Simulation summary

the aqueous cleavage of the Si-Ge bond of Si(OH)3-GeH3 (a cluster model of SiGe) by water (helped by H3PO4), 3 further explicit waters, etchant at 1 mol/L, an alternative to the lowest path found, associative path by LC-ωPBE-D3(BJ)/SMD//B3LYP-D4 (remark: this method missed its lab check; ωB97M-V's barriers for Ge and SiGe are far above those from measured etch rates) -> Gibbs free energy barrier at 25 °C (largest rise from the reactants or any preceding minimum) 109.3 kJ/mol
amorphous InGaZnO_x (In/Ga/Zn molar ratio 3/1/1), In atom (bonded to 6 O; 3.50 Å from the defect) at an O vacancy holding two H (charge +2; as one H on metal and a hydroxyl; the missing O was bonded to 1 In and 2 Ga; nearest metals Ga at 1.9 Å, Ga at 2.2 Å, In at 2.8 Å, In at 3.4 Å and In at 3.5 Å) by DFT (r2SCAN) (remark: not checked against measurements; a learned potential made the glass; without the cell's charged background, about 0.2 eV higher per unit of positive charge; with the core hole its sign may differ) -> initial-state In 1s core-level binding energy shift relative to the In average in the defect-free film -0.33 eV, In 1s binding energy shift without final-state effects, relative to the same atom in the absence of the defect 0.12 eV
h-BN in P63/mmc, C on N's site next to O on N's site, at the measured lattice, charge +1, spin 1/2, about Cs symmetry, nucleus: N with 3 B at 1.40 to 1.48 Å, 2.53 Å from the atom with the most spin by hybrid DFT (HSE06) -> smallest-magnitude principal value of the ¹⁴N hyperfine tensor -0.69 MHz, ¹⁴N A-tensor eigenvalue of intermediate magnitude -1.28 MHz, ¹⁴N HFC tensor principal value of greatest magnitude 6.57 MHz, part of the ¹⁴N hyperfine constant a_iso due to core-electron spin polarization -2.55 MHz
amorphous In-Ga oxide (In:Ga = 1:5), Ga atom (bonded to 5 O at 1.87 to 2.13 Å), defect-free, quenched sample 3 by LAK on r2SCAN geometries (remark: such values missed their lab check; a learned potential made the glass) -> ⁷¹Ga NMR quadrupolar coupling parameter C_Q -17.7 MHz
the reaction Rh(EtCp)(cod)* + O* → Rh(cyclo[C(CHCH3)CHCHCHCH])(cod)* + OH* on Rh(100), cod: 1,5-cyclooctadiene by optB88-vdW//rev-vdW-DF2 (remark: this method puts whole depositions too far uphill; an adsorbed state has a lower form, perhaps behind a barrier; an adsorbate's ring lies on the surface, and has nearly left its metal) -> ΔE of reaction with adsorbates at infinite separation -1.95 eV
fcc gold, V_Au-mediated In_Au diffusion, path: the lowest for long-range travel by DFT (PBEsol) (remark: a rival form or path lies close; this method missed its lab check) -> Em(ΔV/V0 = -1.5%, hydrostatic strain) 0.687 eV, Em(ΔV/V0 = +1.5%, hydrostatic strain) 0.594 eV, migration energy at -2% biaxial strain in the (111) plane for the most favorable orientation 0.692 eV, migration energy at +2% biaxial strain in the (111) plane for the most favorable orientation 0.600 eV, migration energy at -1% strain under uniaxial stress along [100], most favorable orientation 0.617 eV, migration energy at +1% strain under uniaxial stress along [100], most favorable orientation 0.590 eV
bare GaN(10-10), ordered monolayer of the phosphonic acid C11H25O3P (R-PO(OH)2 → RPO3H* + H*, R = undecyl, H* on a surface anion), 3.04 molecules per nm², 1 per cell by BEEF-vdW on rev-vdW-DF2 geometries (remark: not checked against measurements; protons moved, so the layer isn't quite the equation's product) -> SAM formation energy per molecule vs the unfunctionalized surface and gas-phase precursor (negative if exothermic) -5.47 eV
cubic Mo₃Si (trimolybdenum silicide) in Pm3̄n, argon interstitial, in a 1 bar argon atmosphere, barring compound formation by PBEsol on rescaled r2SCAN geometries (remark: not checked against measurements; the small cell strains the interstitial, raising its energy) -> base-10 logarithm of the solid solubility of argon at 100 °C in atoms per matrix atom -183.9, base-10 logarithm of the solid solubility of argon at 400 °C in atoms per matrix atom -105.1, base-10 logarithm of the solid solubility of argon at 800 °C in atoms per matrix atom -68.6
(101) surface of α-cristobalite SiO₂ with 4.9 Q³ silanols/nm², band of the Si-O stretch of O bonded to Mo and Si (mixed with the Mo-O stretch of O bonded to Mo and Si; rock of CH3 bonded to C; one mode per cell) at the reacting site after the step O-MoCl4* + AlEt3 → O-MoEtCl3* + AlEt2Cl (earlier: MoCl5 binds at O-H and loses Cl as HCl), slab model with a cell area of 1.6 nm² by r2SCAN+rVV10 (remark: not checked against measurements; the product may have lower forms) -> IR band intensity per simulation cell (electric field along the surface normal) 160 km/mol
substitutional C on a Si site at the C54 TiSi₂(001)/N-terminated wurtzite AlN(0001̄) coincidence interface, solute coverage of one atom per 0.79 nm², surface unit cells matched 4:9, relative rotation 0.1°, 2.5% and 1.9% strain on AlN, a < b < c setting by DFT (PBEsol) (remark: the same calculation in r2SCAN missed its lab check; an idealized interface, with no sites tried inside the AlN; a lower, rearranged form isn't counted; the conductor would break within itself first; the fracture surfaces are metastable) -> Rice-Wang strengthening energy per solute atom (positive = strengthening, negative = embrittling), solute remaining on the TiSi₂ surface -0.81 eV
In-Zn-O in the amorphous phase (In:Zn at. ratio 1:3), In atom (neighbours O at 2.15, 2.17, 2.17, 2.18, 2.26 and 2.37 Å; nearest metal Zn at 2.96 Å; 7.48 Å from the defect) at an O vacancy holding one H (charge 0; as H on metal; the missing O was bonded to 2 In and 2 Zn; nearest metals In at 2.0 Å, Zn at 2.1 Å, Zn at 2.3 Å, In at 2.6 Å and Zn at 2.7 Å) by DFT (r2SCAN) (remark: not checked against measurements; a learned potential made the glass; it may ionize in a larger cell; this method's Ga and In couplings were 30 to 70% too small in two measured radicals; the isotropic part lacks core polarization; this form is never the stable one in HSE06) -> Fermi contact term for ¹¹⁵In 88.6 MHz, principal hyperfine parameter Aii of ¹¹⁵In (smallest in magnitude) 88.2 MHz, ¹¹⁵In hyperfine interaction along the principal axis of second-strongest coupling 88.5 MHz, largest-magnitude principal value of the ¹¹⁵In hyperfine tensor 89.0 MHz
Ga-Zn-O in the amorphous phase (Ga:Zn at. ratio 2:1), O atom (bonded to 2 Ga and 1 Zn; to 2 Ga and 2 Zn without the defect; 3.65 Å from the defect) at interstitial H (charge +1; as a hydroxyl; nearest metals Ga at 2.3 Å, Zn at 2.6 Å, Zn at 2.6 Å, Ga at 3.1 Å and Zn at 3.1 Å) by DFT (r2SCAN) (remark: not checked against measurements; a learned potential made the glass; without the cell's charged background, about 0.2 eV higher per unit of positive charge; with the core hole its sign may differ) -> initial-state O 1s core-level binding energy shift relative to the O average in the defect-free film -0.22 eV, O 1s binding energy shift without final-state effects, relative to the same atom in the absence of the defect -0.41 eV